Compound	Symmetry	Functional	Result
Mn2RhZn	F-43m, No. 216	r2SCAN + SOC	magnetocrystalline anisotropy K 1.40 MJ/m³; magnetocrystalline anisotropy (MCA) 0.24 meV per magnetic atom
Cr3Mn	P4/mmm, No. 123	r2SCAN + SOC	magnetocrystalline anisotropy K -0.056 MJ/m³; magnetocrystalline anisotropy (MCA) -0.0047 meV per magnetic atom; magnetization due to electron spin 0.19 T
AgMnOTe	P4/nmm, No. 129	r2SCAN + SOC	magnetocrystalline anisotropy K 0.24 MJ/m³; magnetocrystalline anisotropy (MCA) 0.12 meV per magnetic atom
BiFeCr2O8	C2/m	r2SCAN + SOC	magnetocrystalline anisotropy K 0.15 MJ/m³; magnetocrystalline anisotropy (MCA) 0.041 meV per magnetic atom; magnetization due to electron spin 0.09 T